DFT results

vdW-DF3-opt2 gives TaMo2Si2C5 in P3m1 a volume of 12.1 Å^3/atom.